Relaxed structures from a DFT study of an ordered monolayer of the thiol C10H5F17S (R-SH → RS* + H*, R = 1H,1H,2H,2H-perfluorodecyl, H* on a surface anion) on bare rutile TiO2(110)

They can include metastable forms, forms that only their symmetry keeps from distorting, and reference structures, such as a clean host or a free molecule. Many lattices were held, and may come from another functional. Learned potentials proposed many of the starting structures, and made any amorphous part.

A slab (20 C, 34 F, 16 H, 39 O, 2 S and 18 Ti atoms), relaxed in rev-vdW-DF2 with the first 27 atoms held:
129
Lattice="7.142 5.2301 0 -3.8299 5.23 0 0 0 42" pbc="T T F"
H -3.136 5.734 1
H -0.756 7.477 1
H 1.625 9.221 1
H -0.01 4.998 1.433
H 2.371 6.741 1.433
O -1.346 6.812 1.391
H 4.751 8.485 1.433
O 1.035 8.555 1.391
O 3.415 10.299 1.391
O -1.915 2.615 2.001
O 0.466 4.358 2.001
O 2.846 6.102 2.001
Ti 0 0 3.27
Ti 2.381 1.743 3.27
O 0.441 1.895 3.27
Ti -0.725 3.487 3.27
Ti 4.761 3.487 3.27
O 2.821 3.639 3.27
O -1.89 5.078 3.27
Ti 1.656 5.23 3.27
O 5.202 5.382 3.27
O 0.491 6.821 3.27
Ti 4.037 6.973 3.27
O 2.871 8.565 3.27
O -1.915 2.615 4.538
O 0.466 4.358 4.538
O 2.846 6.102 4.538
O -3.785 5.227 5.321
O -1.444 6.942 5.315
O 0.963 8.703 5.297
Ti -0.25 7.817 6.419
O 2.43 4.188 6.534
O 4.803 5.933 6.543
Ti 2.194 9.621 6.517
O 0.047 2.448 6.553
Ti 0.492 4.334 6.611
O -1.45 4.509 6.588
Ti -2.641 6.069 6.65
Ti 2.864 6.089 6.608
O 0.918 6.243 6.573
O 3.294 7.987 6.571
Ti -1.898 2.606 6.674
O 0.932 8.711 7.819
O -1.426 6.983 7.901
O 3.314 10.454 7.881
O 2.879 6.063 8.546
O -1.887 2.601 8.56
O 0.517 4.295 8.554
Ti 0.959 8.699 9.594
Ti -1.398 6.942 9.774
Ti -0.636 3.516 9.899
O -1.872 5.059 9.931
O 5.203 5.323 9.908
O 0.544 6.83 9.89
Ti 3.997 6.899 9.894
O 2.878 8.549 9.926
O 0.51 1.866 10.033
O 2.895 3.593 10.011
Ti 1.693 5.207 10.015
Ti 3.325 10.438 10.005
O 0.444 4.393 11.092
O 2.892 6.09 11.112
O 5.275 7.771 11.182
H 5.683 7.134 11.827
H 2.341 8.178 12.156
S 6.976 5.206 12.401
S -0.972 6.904 12.542
H 4.841 4.086 12.573
H 0.752 2.845 12.682
H -1.667 5.771 12.849
C 2.052 9.021 12.801
H 2.144 3.854 13.101
C 1.678 2.869 13.264
C 2.164 8.529 14.247
H 1.607 7.578 14.333
F -0.558 3.995 14.529
H 3.213 8.327 14.515
C 1.4 2.621 14.741
F 4.155 4.681 14.838
H 0.862 1.669 14.877
H 2.329 2.571 15.327
C 0.549 3.74 15.324
C 5.413 4.27 15.251
F 1.268 4.923 15.376
F 6.192 5.408 15.353
F -1.06 2.579 16.613
F 0.443 7.97 16.658
C 1.438 8.916 16.69
C 0.027 3.397 16.76
F -1.223 5.417 16.962
F 2.604 8.282 17.019
F 4.091 5.685 17.277
F 1.012 2.697 17.401
C -0.385 4.599 17.674
C 4.957 4.763 17.795
F 0.736 5.299 18.008
F 6.132 5.383 18.11
F -2.364 3.686 18.63
F 3.112 3.648 18.798
C -1.129 4.143 18.989
C 4.326 4.188 19.108
F -2.027 6.282 19.519
F -0.424 3.118 19.555
F 1.318 8.431 19.575
F 3.279 6.233 19.741
C -1.313 5.26 20.077
C 4.099 5.26 20.237
F -0.085 5.726 20.449
F 5.299 5.819 20.567
F 3.909 9.409 21.037
F 2.296 4.037 21.237
C -2.051 4.772 21.38
C 3.456 4.686 21.55
F 0.555 1.538 21.86
F -1.26 3.848 22.002
F 4.332 3.792 22.097
F 2.202 6.644 22.128
C -2.368 5.911 22.407
C 3.118 5.768 22.633
F -1.224 6.601 22.697
F 4.253 6.454 22.96
F 3.071 9.898 23.577
F 1.362 4.536 23.728
C -2.961 5.416 23.77
C 2.518 5.195 23.962
F 0.537 1.272 24.505
F -2.056 4.689 24.46
F 3.386 4.358 24.571
F 2.263 6.232 24.792

A slab (20 C, 34 F, 16 H, 39 O, 2 S and 18 Ti atoms), relaxed in rev-vdW-DF2 with the first 27 atoms held:
129
Lattice="7.142 5.2301 0 -3.8299 5.23 0 0 0 42" pbc="T T F"
H -3.136 5.734 1
H -0.756 7.477 1
H 1.625 9.221 1
H -0.01 4.998 1.433
H 2.371 6.741 1.433
O -1.346 6.812 1.391
H 4.751 8.485 1.433
O 1.035 8.555 1.391
O 3.415 10.299 1.391
O -1.915 2.615 2.001
O 0.466 4.358 2.001
O 2.846 6.102 2.001
Ti 0 0 3.27
Ti 2.381 1.743 3.27
O 0.441 1.895 3.27
Ti -0.725 3.487 3.27
Ti 4.761 3.487 3.27
O 2.821 3.639 3.27
O -1.89 5.078 3.27
Ti 1.656 5.23 3.27
O 5.202 5.382 3.27
O 0.491 6.821 3.27
Ti 4.037 6.973 3.27
O 2.871 8.565 3.27
O -1.915 2.615 4.538
O 0.466 4.358 4.538
O 2.846 6.102 4.538
O -3.815 5.224 5.305
O -1.431 6.972 5.302
O 0.947 8.713 5.316
Ti -2.622 6.108 6.448
O 4.792 5.942 6.54
O 0.933 6.258 6.535
O 3.296 7.985 6.546
O 0.04 2.466 6.573
O 2.416 4.206 6.556
Ti 0.474 4.376 6.573
O -1.469 4.501 6.564
Ti 2.86 6.095 6.598
Ti 5.232 7.831 6.574
Ti -0.202 7.88 6.616
Ti 2.103 9.553 6.606
O -1.402 6.952 7.852
O 0.949 8.715 7.894
O 3.301 10.446 7.864
O 0.513 4.457 8.519
O 5.16 7.794 8.526
O 2.862 6.113 8.584
O 0.418 1.951 9.568
Ti -0.735 3.514 9.605
Ti 0.025 0.02 9.729
Ti 2.364 1.765 9.724
O -1.859 5.034 9.682
O 2.789 3.618 9.92
Ti 1.713 5.278 9.946
Ti 3.981 6.963 9.967
O 2.921 8.605 10.008
O 5.247 5.37 10.072
O 0.451 6.825 10.058
Ti 4.765 3.498 10.162
O -1.819 2.651 11.121
O 0.452 4.27 11.121
O 2.858 6.093 11.121
H 0.823 3.573 11.717
H -1.265 2.163 11.775
S 0.997 1.186 11.951
S 0.773 8.514 12.477
H -1.167 4.833 12.588
H 5.069 5.656 12.633
C -1.999 5.297 13.136
H -2.71 4.503 13.405
C 4.837 4.869 13.359
H 2.766 5.552 13.528
H 5.704 4.729 14.021
H -0.825 6.858 14.114
C 3.592 5.232 14.184
C -1.441 5.985 14.384
F 4.251 7.511 14.463
F 0.52 2.192 14.807
H 3.259 4.365 14.774
H -0.792 5.267 14.919
C 3.915 6.355 15.154
C 1.304 1.184 15.35
F -3.363 5.351 15.614
F 1.9 7.595 15.553
F 5.019 6.011 15.904
C 2.767 6.726 16.165
F 2.773 2.694 16.431
F 2.067 5.588 16.474
C 1.863 1.701 16.713
F 0.22 3.368 17.152
F 4.216 8.311 17.199
F -1.3 5.895 17.306
C 3.293 7.351 17.507
C 0.804 2.27 17.719
F 1.736 9.127 17.812
F -0.151 1.316 17.925
F 3.9 6.354 18.211
C 2.197 8.001 18.426
F 1.164 7.115 18.567
F 2.435 3.532 18.943
C 1.385 2.673 19.123
F -0.062 4.535 19.47
F 1.834 1.538 19.729
F 3.81 9.194 19.722
C 2.726 8.371 19.865
C 0.35 3.382 20.069
F -0.728 2.558 20.241
F 4.98 4.928 20.166
F 3.115 7.225 20.491
C 1.685 9.08 20.803
F 0.685 8.187 21.079
F 1.814 4.78 21.326
C 0.914 3.763 21.486
F -1.076 5.06 21.866
F 6.962 5.401 21.899
F 1.557 2.697 22.043
C 2.291 9.589 22.159
C -0.197 4.227 22.492
F 4.294 5.841 22.671
F 2.998 8.588 22.759
F -0.871 3.127 22.937
C 5.068 4.87 23.2
F 0.856 6.188 23.407
F 4.279 3.864 23.632
C 0.348 4.985 23.747
F 5.736 5.378 24.262
F 1.308 4.259 24.364
F -0.674 5.179 24.611

A slab (20 C, 34 F, 16 H, 39 O, 2 S and 18 Ti atoms), relaxed in rev-vdW-DF2 with the first 27 atoms held:
129
Lattice="7.142 5.2301 0 -3.8299 5.23 0 0 0 42" pbc="T T F"
H -3.136 5.734 1
H -0.756 7.477 1
H 1.625 9.221 1
H -0.01 4.998 1.433
H 2.371 6.741 1.433
O -1.346 6.812 1.391
H 4.751 8.485 1.433
O 1.035 8.555 1.391
O 3.415 10.299 1.391
O -1.915 2.615 2.001
O 0.466 4.358 2.001
O 2.846 6.102 2.001
Ti 0 0 3.27
Ti 2.381 1.743 3.27
O 0.441 1.895 3.27
Ti -0.725 3.487 3.27
Ti 4.761 3.487 3.27
O 2.821 3.639 3.27
O -1.89 5.078 3.27
Ti 1.656 5.23 3.27
O 5.202 5.382 3.27
O 0.491 6.821 3.27
Ti 4.037 6.973 3.27
O 2.871 8.565 3.27
O -1.915 2.615 4.538
O 0.466 4.358 4.538
O 2.846 6.102 4.538
O -1.407 6.976 5.299
O 0.95 8.703 5.321
O 3.314 10.433 5.3
Ti -2.616 6.092 6.378
O 0.055 2.45 6.55
O 2.417 4.191 6.578
Ti 0.47 4.356 6.609
O -1.47 4.501 6.562
O 4.803 5.933 6.56
Ti 2.864 6.095 6.626
O 0.92 6.247 6.573
Ti -0.187 7.884 6.599
O 3.309 7.994 6.582
Ti 2.094 9.535 6.59
Ti -1.888 2.592 6.69
O -1.445 6.929 7.843
O -3.807 5.245 7.853
O 0.952 8.712 7.873
O -1.868 2.572 8.584
O 0.445 4.357 8.555
O 2.88 6.113 8.569
Ti -3.814 5.218 9.643
Ti -1.429 6.966 9.632
Ti -0.635 3.516 9.924
O 2.803 3.596 9.88
Ti 3.979 6.945 9.949
O 0.484 1.855 10.001
O -1.906 5.09 10.014
Ti 1.682 5.215 10.002
O 0.464 6.826 9.991
O 2.916 8.593 9.973
O 5.266 5.358 10.064
Ti 4.759 3.486 10.162
O 0.489 4.333 11.113
O 2.87 6.086 11.113
O -1.886 2.619 11.207
H -2.031 3.074 12.083
S 0.762 8.392 12.447
H 4.93 5.566 12.635
H 1.008 0.782 12.882
H -0.336 4.744 12.927
C 4.715 4.751 13.339
H 2.567 5.139 13.45
H -1.463 6.823 13.701
C -2.192 6.003 13.786
S -1.268 4.416 13.859
H 5.562 4.638 14.031
C 3.427 5.014 14.129
F 3.56 7.398 14.159
H -0.013 1.742 14.761
H 3.223 4.171 14.803
C 0.73 0.965 15.002
C 3.56 6.271 14.964
H -3.657 5.276 15.243
F 1.341 7.017 15.462
F 4.78 6.264 15.622
F 2.307 2.461 15.976
C 2.451 6.47 16.056
C 1.447 1.415 16.267
F 2.109 5.25 16.564
F 3.505 8.496 16.739
F -0.274 2.948 16.805
F -1.62 5.64 16.814
C 2.896 7.378 17.249
C 0.435 1.91 17.351
F -0.431 0.875 17.597
F 4.933 3.678 17.593
F 3.803 6.684 17.99
C 1.724 7.848 18.19
F 0.821 6.835 18.334
F 2.081 3.212 18.525
C 1.029 2.363 18.73
F -0.355 4.276 19.027
F 1.481 1.247 19.368
F 3.34 9.049 19.471
C -0.006 3.114 19.646
C 2.244 8.245 19.622
F -1.117 2.328 19.787
F 4.548 4.844 19.901
F 2.612 7.094 20.256
C 5.045 3.751 20.544
F 0.19 8.114 20.806
F 1.439 4.49 20.944
C 0.517 3.49 21.08
F -1.495 4.778 21.352
F 6.489 5.295 21.644
F 1.119 2.415 21.663
C 5.66 4.244 21.903
C -0.629 3.981 22.041
F 3.788 5.658 22.436
F -1.31 2.888 22.498
F 2.556 8.474 22.485
F 0.287 6.029 22.854
C 4.612 4.725 22.96
C -0.107 4.793 23.273
F 3.876 3.689 23.416
F 0.965 4.147 23.822
F -2.315 5.501 23.902
F 5.278 5.272 24.003
C -1.165 4.999 24.406
F -1.433 3.837 25.04
F -0.668 5.875 25.309

A slab (10 C, 17 F, 9 H, 26 O, 1 S and 12 Ti atoms), relaxed in rev-vdW-DF2 with the first 18 atoms held:
75
Lattice="-6.2106 3.4867 0 -4.7614 -3.4867 0 0 0 42" pbc="T T F"
H -10.278 0.504 1
H -7.898 2.247 1
H -7.152 -0.232 1.433
H -4.771 1.511 1.433
O -8.488 1.582 1.391
O -6.107 3.325 1.391
O -6.676 -0.872 2.001
O -4.296 0.872 2.001
Ti -2.381 -1.743 3.27
O -4.321 -1.591 3.27
O -9.032 -0.152 3.27
Ti -5.486 0 3.27
Ti 0 0 3.27
O -1.94 0.152 3.27
O -6.651 1.591 3.27
Ti -3.105 1.743 3.27
O -6.676 -0.872 4.538
O -4.296 0.872 4.538
O -8.567 1.716 5.302
O -6.184 3.465 5.314
O -2.334 0.701 6.543
Ti -9.772 0.846 6.481
O -4.712 -1.038 6.555
O -8.602 -0.737 6.583
Ti -4.284 0.866 6.561
O -6.208 1.013 6.589
Ti -7.456 2.541 6.591
Ti -6.648 -0.905 6.686
O -10.965 0.004 7.855
O -8.567 1.743 7.876
O -6.643 -0.93 8.574
O -4.23 0.844 8.564
Ti -10.935 -0.001 9.642
O -4.314 -1.638 9.93
Ti -5.397 -0.001 9.915
O -6.59 1.601 9.895
Ti -3.119 1.672 9.942
O -9.034 -0.172 9.969
Ti -8.53 1.713 10.011
O -1.858 0.124 10.07
O -4.273 0.848 11.097
O -6.672 -0.835 11.198
H -7.111 -0.211 11.855
S -8.551 1.344 12.369
H -1.228 0.021 12.637
H -3.633 0.396 13.204
C -1.748 -0.683 13.305
C -2.958 -0.021 13.969
H -7.244 2.436 14.057
F -6.623 -1.401 14.258
H -3.525 -0.768 14.544
F -4.513 2.421 14.633
C -2.565 1.091 14.918
C -3.81 1.743 15.6
F -1.736 0.615 15.918
F -4.603 0.73 16.066
F -3.563 -2.492 16.28
F -7.298 0.101 16.436
C -8.281 -0.775 16.798
C -9.535 0.061 17.251
F -5.849 2.712 17.341
F -7.837 -1.528 17.847
F -4.821 -1.043 18.051
F -8.31 1.665 18.502
C -9.369 0.812 18.623
C -4.429 -1.863 19.068
F -5.428 -2.755 19.331
F -9.102 -0.098 19.604
F -5.944 0.64 19.857
F -3.274 -0.028 20.085
C -4.224 -0.972 20.341
C -5.504 -0.204 20.817
F -6.498 -1.055 21.146
F -3.806 -1.756 21.378
F -5.178 0.522 21.911

A slab (10 C, 17 F, 9 H, 26 O, 1 S and 12 Ti atoms), relaxed in rev-vdW-DF2 with the first 18 atoms held:
75
Lattice="4.7614 3.4867 0 -3.8299 5.23 0 0 0 42" pbc="T T F"
H -3.136 5.734 1
H -0.756 7.477 1
H -0.01 4.998 1.433
H 2.371 6.741 1.433
O -1.346 6.812 1.391
O 1.035 8.555 1.391
O -1.915 2.615 2.001
O 0.466 4.358 2.001
Ti 0 0 3.27
Ti 2.381 1.743 3.27
O 0.441 1.895 3.27
Ti -0.725 3.487 3.27
O 2.821 3.639 3.27
O -1.89 5.078 3.27
Ti 1.656 5.23 3.27
O 0.491 6.821 3.27
O -1.915 2.615 4.538
O 0.466 4.358 4.538
O -3.818 5.227 5.319
O -1.437 6.966 5.302
Ti -2.624 6.102 6.502
O 0.032 2.453 6.571
Ti -1.909 2.614 6.565
O 2.425 4.205 6.569
O -1.467 4.507 6.559
O 0.918 6.253 6.559
Ti -0.304 7.802 6.559
Ti 0.472 4.355 6.695
O -3.801 5.204 7.855
O -1.433 6.974 7.871
O -1.918 2.635 8.557
O 0.459 4.376 8.575
Ti -3.817 5.224 9.641
O 0.431 1.848 9.949
O 2.876 3.656 9.896
Ti 1.711 5.262 9.913
Ti 2.382 1.751 9.968
Ti -0.786 3.461 9.956
O -1.902 5.074 9.978
O 0.489 6.844 10.018
O 2.861 6.069 11.096
O 0.524 4.297 11.195
H 1.009 3.631 11.798
H 0.569 8.132 12.232
S 2.134 1.985 12.36
C -0.124 7.853 13.044
H 0.742 5.88 13.334
H 3.481 3.532 13.619
F -1.979 4.013 13.614
C 0.519 6.781 13.927
C 1.805 7.273 14.564
H -0.175 6.492 14.733
F -0.065 2.725 15.105
F 2.365 5.012 15.055
F -3.167 4.988 15.214
C 2.376 6.27 15.613
C -0.924 3.075 16.106
F -0.793 4.416 16.345
F 1.524 6.262 16.682
F 1.753 1.972 16.81
F 3.909 4.478 17.274
C -0.54 2.313 17.427
C 0.972 2.417 17.838
F 1.254 3.733 18.07
F -1.29 2.835 18.44
F -0.147 7.147 18.676
F -2.514 5.488 18.791
C 1.351 1.584 19.119
C -1.059 7.15 19.69
F 0.439 1.814 20.107
F 2.737 3.162 20.256
F -0.305 4.935 20.265
C -0.538 6.158 20.783
F 0.624 6.642 21.279
F -1.429 6.044 21.793

A slab (10 C, 17 F, 9 H, 26 O, 1 S and 12 Ti atoms), relaxed in rev-vdW-DF2 with the first 18 atoms held:
75
Lattice="-6.2106 3.4867 0 -4.7614 -3.4867 0 0 0 42" pbc="T T F"
H -10.278 0.504 1
H -7.898 2.247 1
H -7.152 -0.232 1.433
H -4.771 1.511 1.433
O -8.488 1.582 1.391
O -6.107 3.325 1.391
O -6.676 -0.872 2.001
O -4.296 0.872 2.001
Ti -2.381 -1.743 3.27
O -4.321 -1.591 3.27
O -9.032 -0.152 3.27
Ti -5.486 0 3.27
Ti 0 0 3.27
O -1.94 0.152 3.27
O -6.651 1.591 3.27
Ti -3.105 1.743 3.27
O -6.676 -0.872 4.538
O -4.296 0.872 4.538
O -8.556 1.726 5.302
O -6.181 3.468 5.313
O -4.713 -1.041 6.544
Ti -7.358 2.612 6.479
O -8.603 -0.74 6.587
O -2.339 0.7 6.552
Ti -9.677 0.919 6.589
Ti -4.281 0.868 6.562
O -6.213 1.014 6.585
Ti -6.644 -0.9 6.689
O -4.753 -3.478 7.852
O -8.582 1.729 7.879
O -6.622 -0.914 8.572
O -4.273 0.816 8.565
Ti -6.203 3.469 9.638
O -9.048 -0.195 9.902
Ti -5.397 -0.002 9.938
O -1.881 0.14 9.946
Ti -3.12 1.665 9.926
O -6.614 1.603 9.963
Ti -8.554 1.684 10.003
O -4.303 -1.663 10.056
O -4.269 0.849 11.102
O -6.703 -0.84 11.186
H -7.171 -0.219 11.833
S -8.243 1.568 12.376
H -4.389 -2.564 12.469
C -3.62 -2.294 13.208
H -4.23 -0.208 13.334
H -9.662 0.329 13.868
F -6.396 -1.569 13.955
C -4.057 -1.063 14.008
H -3.264 -0.776 14.718
C -5.326 -1.321 14.798
F -5.865 0.988 14.912
F -5.189 -2.441 15.594
C -5.7 -0.112 15.716
F -8.06 -0.534 15.803
F -4.628 0.114 16.542
C -6.979 -0.279 16.609
F -7.69 1.987 16.611
F -6.784 -1.35 17.425
C -7.338 0.987 17.474
F -9.682 0.684 17.784
F -6.238 1.38 18.183
C -8.52 0.793 18.493
F -2.216 -0.32 18.872
F -8.338 -0.35 19.215
F -4.741 -0.921 19.312
C -2.439 -1.502 19.515
C -3.843 -1.422 20.204
F -7.697 1.827 20.483
F -4.241 -2.676 20.578
F -3.352 0.702 21.21
C -3.89 -0.511 21.475
F -5.182 -0.344 21.838
F -3.224 -1.073 22.505

A slab (20 C, 34 F, 20 H, 65 O, 2 S and 30 Ti atoms), relaxed in rev-vdW-DF2 with the first 45 atoms held:
171
Lattice="11.9034 8.7167 0 -3.8299 5.23 0 0 0 42" pbc="T T F"
H -3.136 5.734 1
H -0.756 7.477 1
H 1.625 9.221 1
H 4.006 10.964 1
H 6.386 12.707 1
H -0.01 4.998 1.433
H 2.371 6.741 1.433
O -1.346 6.812 1.391
H 4.751 8.485 1.433
O 1.035 8.555 1.391
H 7.132 10.228 1.433
O 3.415 10.299 1.391
O 5.796 12.042 1.391
H 9.513 11.971 1.433
O 8.177 13.785 1.391
O -1.915 2.615 2.001
O 0.466 4.358 2.001
O 2.846 6.102 2.001
O 5.227 7.845 2.001
O 7.608 9.588 2.001
Ti 0 0 3.27
Ti 2.381 1.743 3.27
O 0.441 1.895 3.27
Ti -0.725 3.487 3.27
Ti 4.761 3.487 3.27
O 2.821 3.639 3.27
O -1.89 5.078 3.27
Ti 1.656 5.23 3.27
Ti 7.142 5.23 3.27
O 5.202 5.382 3.27
O 0.491 6.821 3.27
Ti 4.037 6.973 3.27
Ti 9.523 6.973 3.27
O 7.583 7.125 3.27
O 2.871 8.565 3.27
Ti 6.417 8.717 3.27
O 9.964 8.869 3.27
O 5.252 10.308 3.27
Ti 8.798 10.46 3.27
O 7.633 12.052 3.27
O -1.915 2.615 4.538
O 0.466 4.358 4.538
O 2.846 6.102 4.538
O 5.227 7.845 4.538
O 7.608 9.588 4.538
O -3.808 5.231 5.311
O -1.451 6.952 5.305
O 0.963 8.72 5.3
O 3.32 10.449 5.302
O 5.711 12.206 5.305
Ti -0.237 7.84 6.373
O 5.684 9.74 6.544
Ti 4.466 11.297 6.534
O 8.062 11.487 6.543
Ti 6.901 13.081 6.488
O 0.038 2.454 6.572
Ti -1.902 2.618 6.593
O 2.418 4.188 6.57
Ti 0.485 4.361 6.644
O -1.466 4.505 6.568
O 4.801 5.942 6.576
Ti -2.69 6.054 6.616
O 0.916 6.25 6.568
O 7.189 7.696 6.566
Ti 5.23 7.838 6.628
O 3.295 7.988 6.575
O 9.559 9.428 6.564
Ti 2.206 9.63 6.627
Ti 7.606 9.589 6.603
Ti 2.861 6.091 6.682
O 3.345 10.46 7.842
O 5.723 12.172 7.843
O -3.82 5.226 7.882
O -1.413 6.964 7.857
O 0.937 8.7 7.86
O 0.462 4.363 8.57
O 2.858 6.091 8.579
O 5.234 7.871 8.555
O 7.598 9.636 8.561
O 9.966 11.339 8.562
Ti -1.411 6.968 9.646
Ti 5.683 12.192 9.626
Ti 0.968 8.716 9.652
Ti 8.799 10.491 9.773
O 0.497 1.902 9.922
O 7.626 7.142 9.93
Ti 6.333 8.65 9.931
O 9.932 8.826 9.925
Ti -0.001 0.012 9.995
Ti -0.623 3.549 9.959
O 2.867 3.592 10.002
O -1.888 5.107 10.036
O 5.219 5.348 9.972
O 0.497 6.843 9.98
Ti 4.012 6.954 10.018
O 2.857 8.581 10.023
O 7.61 12.054 9.981
Ti 1.7 5.235 10.055
O 5.242 10.347 10.073
Ti 7.14 5.252 10.283
O 0.484 4.329 11.142
O 2.869 6.093 11.146
O 5.267 7.817 11.113
O 7.625 9.593 11.168
O 10.02 11.27 11.161
H 10.46 10.579 11.762
H 7.912 9.171 12.001
H 1.485 1.847 12.249
S 11.593 8.936 12.387
S 6.91 5.479 12.572
H -1.329 4.768 12.93
F 0.198 6.834 12.916
H 4.698 8.918 12.863
H 6.14 10.987 12.885
C 1.084 1.197 13.046
C 4.393 9.793 13.454
C -1.66 5.534 13.648
H 0.671 1.868 13.812
C 5.597 10.681 13.796
F 2.714 5.807 13.87
C -0.448 6.353 14.046
F 7.006 8.771 14.015
F 8.662 10.833 14.037
H 5.28 11.589 14.333
F 0.704 4.29 14.379
H 3.91 9.434 14.375
H -2.048 5.017 14.541
C 6.562 9.915 14.679
F 3.012 2.228 14.787
C 0.585 5.553 14.899
C 2.021 6.177 14.983
F 1.919 7.54 15.007
C 7.834 10.696 15.126
F 4.855 4.891 15.309
F 4.621 7.096 15.445
F 10.839 9.873 15.424
F 7.463 11.947 15.54
F 5.935 9.491 15.834
C 4.382 5.911 16.079
F 8.64 8.658 16.097
F -1.734 3.115 16.24
F 0.07 5.44 16.166
C 2.834 5.731 16.249
F 7.164 6.29 16.177
C 8.631 10.009 16.295
C 10.118 10.478 16.416
F 2.59 4.414 16.497
F 0.829 2.498 16.948
F 3.042 9.512 17.081
F -2.939 5.522 17.169
C 6.695 5.62 17.274
F 2.415 6.47 17.32
C 5.163 5.912 17.44
F 7.994 10.283 17.472
C 0.449 1.454 17.738
C 10.783 10.128 17.796
F 5.008 7.133 18.031
F 10.398 8.874 18.171
F 4.637 4.955 18.26
F -0.529 7.347 18.256
F 5.004 10.817 18.302
C 7.575 6.039 18.496
F 7.618 7.38 18.634
F -1.56 2.306 18.727
F -0.893 5.279 18.923
C 1.127 1.623 19.137
C -1.164 6.578 19.167
F 0.939 2.905 19.563
F 7.086 5.493 19.633
F 0.536 0.764 20.02
F -0.699 6.888 20.398

A slab (20 C, 34 F, 20 H, 65 O, 2 S and 30 Ti atoms), relaxed in rev-vdW-DF2 with the first 45 atoms held:
171
Lattice="3.3121 10.4601 0 -8.5913 1.7433 0 0 0 42" pbc="T T F"
H -7.898 2.247 1
H -5.517 3.991 1
H -3.136 5.734 1
H -0.756 7.477 1
H 1.625 9.221 1
H -4.771 1.511 1.433
O -6.107 3.325 1.391
H -2.391 3.255 1.433
H -0.01 4.998 1.433
O -3.727 5.068 1.391
O -1.346 6.812 1.391
H -6.221 8.485 1.433
O 1.035 8.555 1.391
H -3.84 10.228 1.433
O -5.176 12.042 1.391
O -4.296 0.872 2.001
O -1.915 2.615 2.001
O 0.466 4.358 2.001
O -5.745 7.845 2.001
O -3.364 9.588 2.001
Ti 0 0 3.27
O -6.651 1.591 3.27
Ti -3.105 1.743 3.27
O 0.441 1.895 3.27
O -4.271 3.335 3.27
Ti -6.211 3.487 3.27
Ti -0.725 3.487 3.27
O -1.89 5.078 3.27
Ti -3.83 5.23 3.27
Ti 1.656 5.23 3.27
O -5.77 5.382 3.27
O 0.491 6.821 3.27
Ti -1.449 6.973 3.27
O -3.389 7.125 3.27
Ti -4.555 8.717 3.27
Ti 0.931 8.717 3.27
O -1.008 8.869 3.27
O -5.72 10.308 3.27
Ti -2.174 10.46 3.27
O 1.372 10.612 3.27
O -4.296 0.872 4.538
O -1.915 2.615 4.538
O 0.466 4.358 4.538
O -5.745 7.845 4.538
O -3.364 9.588 4.538
O -6.175 3.497 5.3
O -3.822 5.223 5.313
O -1.436 6.971 5.316
O 0.948 8.715 5.314
O -5.283 12.187 5.298
Ti -7.382 2.61 6.367
Ti -2.662 6.071 6.53
Ti -0.236 7.857 6.506
O -2.333 0.718 6.577
O 0.041 2.452 6.56
Ti -1.896 2.604 6.621
O -3.847 2.765 6.577
Ti -4.94 4.403 6.626
Ti 0.474 4.356 6.615
O -1.458 4.509 6.556
O -6.176 5.94 6.586
O 0.909 6.248 6.564
O -3.787 7.692 6.573
O -1.421 9.42 6.567
Ti 2.069 9.539 6.611
Ti -3.357 9.585 6.563
O -5.292 9.746 6.563
O -2.919 11.485 6.55
Ti -4.293 0.878 6.686
Ti -5.742 7.844 6.695
O -8.551 1.743 7.848
O -6.221 3.474 7.858
O -3.8 5.225 7.867
O -1.421 6.943 7.86
O 0.94 8.711 7.878
O -1.896 2.639 8.566
O 0.459 4.362 8.578
O -5.76 7.882 8.577
O -3.37 9.609 8.553
O -0.999 11.331 8.561
Ti -8.578 1.746 9.633
Ti -6.187 3.49 9.647
Ti -1.447 6.974 9.643
Ti -3.041 1.804 9.902
Ti 1.57 5.18 9.936
O -3.357 7.131 9.924
Ti -4.492 8.749 9.902
Ti -2.225 10.445 9.949
O 1.422 10.625 9.89
O -6.646 1.62 9.983
O 0.475 1.853 10.009
O -4.301 3.317 9.952
Ti -0.709 3.461 10.049
O -5.764 5.359 9.954
O 0.464 6.833 10.009
Ti 0.938 8.728 10.025
O -1.027 8.825 9.952
O -5.711 10.354 10.017
O -1.899 5.122 10.097
Ti -3.82 5.236 10.157
O -1.924 2.582 11.12
O 0.494 4.35 11.134
O -3.359 9.574 11.09
O -5.718 7.84 11.182
O -0.931 11.275 11.174
H -0.478 10.615 11.799
H -5.357 7.368 11.97
H -0.921 0.3 12.177
S 0.719 9.008 12.404
S -4.227 5.322 12.466
H -1.079 5.662 12.652
H -4.898 10.331 12.722
F -6.938 2.129 12.949
H -2.563 3.686 13.006
C 2.094 10.064 12.981
C -2.847 4.649 13.453
C -5.317 10.986 13.502
C -1.618 5.552 13.607
F 1.341 5.729 13.677
H 1.683 10.687 13.786
F -2.649 10.093 13.938
F -4.383 1.698 14.038
H -1.892 6.552 13.984
C -4.206 11.893 14
F -0.339 3.626 14.181
H -5.645 10.353 14.341
H -3.296 4.454 14.438
C -0.674 4.896 14.605
C -3.08 11.113 14.745
F -8.018 2.378 14.873
C 0.66 5.665 14.864
F -5.005 7.82 15.053
C -5.131 1.493 15.165
F 0.353 6.944 15.254
F -2.213 1.779 15.449
F -6.665 5.509 15.562
F -5.518 2.708 15.652
F -1.318 4.761 15.824
F -0.621 9.996 15.827
F -3.651 10.557 15.86
C -6.99 6.777 15.951
C -5.657 7.566 16.231
C -0.93 11.258 16.261
F -4.185 5.708 16.456
C -2.906 1.547 16.604
F -2.627 7.868 16.57
F -5.991 8.758 16.806
F 1.87 10.145 16.892
F -0.16 2.265 17.115
F 0.919 4.98 17.133
F -3.222 2.746 17.174
C -4.657 6.779 17.163
F -1.659 11.171 17.409
C -1.958 0.753 17.576
C -3.413 7.601 17.658
F -0.366 7.588 18.001
C -0.773 1.609 18.14
F -7.623 1.69 18.061
F -3.823 8.779 18.208
F -2.271 5.592 18.33
F -5.333 6.322 18.257
F 0.634 10.743 18.634
C -2.547 6.861 18.74
C -8.264 2.535 18.894
F -1.272 2.524 19.022
C -1.186 7.559 19.072
F -7.361 3.403 19.405
F -1.394 8.824 19.501
F -0.216 0.08 19.909
F -3.259 6.806 19.903
F -0.579 6.861 20.059
